1. CsCl-type lithium aluminide, (310) surface: r²SCAN work function 3.51 eV
2. V2PtC (space group P63/mmc), (10-10) surface: r²SCAN work function 4.70 eV
3. ScNi (space group Pm-3m), (211) surface, spin polarization neglected: GGA-PBEsol work function 3.33 eV
4. NiIr3Si2 (space group P21/m), (013) surface, no spin: r²SCAN work function 5.18 eV
5. Sc5MgIn2 (space group P4/mmm), (113) surface: r²SCAN work function 3.61 eV
6. Pd2In3 (space group P-3m1), (10-10) surface: r2SCAN+rVV10 work function 4.39 eV
7. NaSn4Se8 (space group R-3m), (0001) surface: r2SCAN+rVV10 work function 3.69 eV
8. Sc4GeTe3 (space group R-3m), (01-15) surface: r2SCAN+rVV10 work function 3.78 eV
9. BiInO2 (space group P63/mmc), (21-30) surface: r²SCAN work function 3.79 eV
10. La3MgN (space group Pm-3m), (211) surface: r²SCAN work function 2.53 eV
11. GaZrSe (space group P4/nmm), (001) surface: r²SCAN work function 4.99 eV
12. Sr2Au5Zn5 (space group Cmmm), (011) surface: r²SCAN work function 3.84 eV
13. Hf4ZnN2 (space group Cmcm), (130) surface: r²SCAN work function 3.73 eV
14. tetragonal Fe2B (space group I4/mcm), (101) surface: r²SCAN work function 4.13 eV; vs measured: Fe2B (I4/mcm): work function = 3.3 eV
15. LiRuIn2 (space group Fm-3m), (111) surface: r2SCAN+rVV10 work function 3.56 eV
16. cubic Laves phase MgZn2, (311) surface: r²SCAN work function 4.08 eV